We ran r2SCAN+D3(BJ)-ATM on palladium substituting for gold (PdAu) in δ-AuSn [P6$_{3}$/mmc] (1-in-16 replacement) and found that its average DOS within approximately ±0.4 eV of the Fermi level is 0.321 states/eV per atom.
We ran DFT-LDA on a neutral vacancy on the lanthanum sublattice (VLa) (5-fold site) in As$_{3}$La$_{8}$NP$_{3}$ [R-3m] (30-atom host supercell) and found that its average DOS within approximately ±0.4 eV of the Fermi level is 0.436 states/eV per atom.
We ran SCAN+rVV10 on rubidium substituting for cesium (RbCs) in Br$_{5}$ClCs$_{2}$W [I4mm] (1-in-8 replacement) and found that its average DOS within approximately ±0.4 eV of the Fermi level is 0.846 states/eV per atom.
When a neutral vacancy on the tantalum sublattice (VTa) in RhTa [P4/nmm] (32-atom host supercell) is calculated with HSE03, the average DOS within approximately ±0.4 eV of the Fermi level is 0.681 states/eV per atom.
We ran SCAN+rVV10 on L12 TaCo3 [Pm-3m] and found that its average DOS within approximately ±0.4 eV of the Fermi level is 0.763 states/eV per atom.
When HfPV$_{2}$ [Cmcm] is calculated with r2SCAN+SOC, the average DOS within approximately ±0.4 eV of the Fermi level is 0.508 states/eV per atom.
When ZrTi2TaN4 [P2/m] is calculated with GGA-PBEsol, the average DOS within approximately ±0.4 eV of the Fermi level is 0.405 states/eV per atom.
We ran HISS on Co$_{4}$Ge$_{6}$Zr [I-42m] and found that its average DOS within approximately ±0.4 eV of the Fermi level is 0.376 states/eV per atom.
We ran rMS-RPBEl on CGe$_{3}$Sn$_{2}$ [P3m1] and found that its average DOS within approximately ±0.4 eV of the Fermi level is 0.134 states/eV per atom.
When Cd substituting for Ti in CaTi2O4 [Cmcm] (1 in 12) is calculated with DFT-LDA, the average DOS within approximately ±0.4 eV of the Fermi level is 0.416 states/eV per atom.
When GeNbPt [P-6m2] is calculated with LAK, the average DOS within approximately ±0.4 eV of the Fermi level is 0.624 states/eV per atom.
When InS$_{6}$Ti$_{3}$ [R-3] is calculated with BEEF-vdW (remark: doubtful), the average DOS within approximately ±0.4 eV of the Fermi level is 0.428 states/eV per atom.
We ran r2SCAN-L on Al$_{2}$HfSc$_{9}$ [P4/mmm] and found that its average DOS within approximately ±0.4 eV of the Fermi level is 1.325 states/eV per atom.
When Cu substituting for Ag in MgTiAuAg [F-43m] (1 in 8) is calculated with BEEF-vdW, the average DOS within approximately ±0.4 eV of the Fermi level is 0.644 states/eV per atom.
We ran r²SCAN on Ru substituting for Co (next to 4 Co and 8 Pt) in Co2Pt2PdNi [P4mm] (25% Ru) and found that its average DOS within approximately ±0.4 eV of the Fermi level is 0.967 states/eV per atom, its near-E$_{F}$ spin polarization is -46.17 %, its total spin moment m$_{s}$ of the cell is 11.41 Bohr magnetons and its maximum spin magnetic moment on a single atom is 2.230 Bohr magnetons.
We ran r²SCAN on a neutral vacancy on the tin sublattice (VSn) (site 2 of 3) in Si$_{7}$Sn$_{3}$ [Imm2] (30-atom host supercell) and found that its average DOS within approximately ±0.4 eV of the Fermi level is 0.120 states/eV per atom.
When Al$_{8}$Mo$_{5}$W [Amm2] is calculated with GGA-PBEsol, the average DOS within approximately ±0.4 eV of the Fermi level is 0.699 states/eV per atom.
When V2ReMoS8 [Pmm2] is calculated with vdW-DF-cx, the average DOS within approximately ±0.4 eV of the Fermi level is 0.305 states/eV per atom.
We ran r²SCAN on a neutral ruthenium antisite on the nickel site (RuNi) in Al$_{5}$Ni$_{4}$Ru [P4/m] (30-atom host supercell) and found that its average DOS within approximately ±0.4 eV of the Fermi level is 0.424 states/eV per atom.
We ran r2SCAN+D3(BJ) on VAu [P4/nmm] and found that its average DOS within approximately ±0.4 eV of the Fermi level is 1.037 states/eV per atom.
We ran HISS on titanium substituting for zirconium (TiZr) in CaP$_{4}$Y$_{2}$Zr [P2/m] (1-in-4 replacement) and found that its average DOS within approximately ±0.4 eV of the Fermi level is 0.076 states/eV per atom.
We ran GGA-PBEsol on nickel substituting for gold (NiAu) (site 3 of 4) in Au$_{9}$CuIn$_{2}$ [P4/mmm] (1-in-18 replacement) and found that its average DOS within approximately ±0.4 eV of the Fermi level is 0.354 states/eV per atom.
When Hf substituting for Ti in La3TiSb5 [P63/mcm] (1 in 4) is calculated with r2SCAN+rVV10 (remark: doubtful), the average DOS within approximately ±0.4 eV of the Fermi level is 0.301 states/eV per atom.
When 4Hc-tantalum diselenide is calculated with MGGAC, the average DOS within approximately ±0.4 eV of the Fermi level is 0.631 states/eV per atom.
When MgRhZr [Pnma] is calculated with DFT-LDA, the average DOS within approximately ±0.4 eV of the Fermi level is 0.629 states/eV per atom.
We ran r²SCAN on CaMg$_{4}$Rh [Pmma] and found that its average DOS within approximately ±0.4 eV of the Fermi level is 0.507 states/eV per atom.
When chlorine substituting for oxygen (ClO) in Ba$_{2}$MoO$_{6}$Ti [I4/mmm] (1-in-18 replacement) is calculated with r²SCAN, the average DOS within approximately ±0.4 eV of the Fermi level is 0.395 states/eV per atom.
When a neutral vacancy on the silicon sublattice (VSi) (5-fold site) in IrPtSi$_{2}$Y [P4/nmm] (40-atom host supercell) is calculated with HSE, the average DOS within approximately ±0.4 eV of the Fermi level is 0.271 states/eV per atom.
When perovskite LaNiO$_{3}$ [R-3c] is calculated with HSE (remark: doubtful: the k-mesh, or the interpolation on it, may be too coarse), the average DOS within approximately ±0.4 eV of the Fermi level is 0.088 states/eV per atom.
We ran r2SCAN+SOC on Ag$_{7}$Cu [P4/mmm] and found that its average DOS within approximately ±0.4 eV of the Fermi level is 0.265 states/eV per atom.
When a neutral vacancy on the carbon sublattice (VC) (next to 3 Mo and 3 Zr) in C$_{5}$MoTa$_{2}$Zr$_{2}$ [C2/m] (30-atom host supercell) is calculated with r²SCAN, the average DOS within approximately ±0.4 eV of the Fermi level is 0.323 states/eV per atom.
When neutral boron at an interstitial site ($\mathrm{B_{i}}$) in CNSiTi$_{3}$ [P-3m1] (48-atom host supercell) is calculated with HSE, the average DOS within approximately ±0.4 eV of the Fermi level is 0.279 states/eV per atom.